r2SCAN predicts that I substituting for Br in YBi2O4Br in P4/mmm (1 in 4) has a computed widest gap near the Fermi level of 1.822 eV and a computed gap between filled and empty levels of 1.822 eV. PBE+D3(BJ) gives a neutral interstitial O atom in ordered In0.5Al0.5N in R-3m (under -0.5% of biaxial strain in the (0001) plane (on the ordered crystal's own axes), 28-atom cell) a computed widest gap near the Fermi level of 1.803 eV and a computed gap between filled and empty levels of 1.803 eV. Experiment gives In0.5Al0.5N (alloy, wurtzite, P63mc) an optical gap of 2.56 eV (film, sputtered on sapphire, degenerate n-type 10^20-10^21 cm-3, Burstein-Moss shifted). HSE03 gives Al substituting for Sc in zinc-blende ScN in F-43m (1 in 16) a computed widest gap near the Fermi level of 3.303 eV and a computed gap between filled and empty levels of 3.303 eV. In experiments on undoped ScN (Fm-3m), the band gap is 0.9 eV. HSE06@PBE gives Ta3NbO10 in Amm2 a computed widest gap near the Fermi level of 4.625 eV and a computed gap between filled and empty levels of 4.625 eV.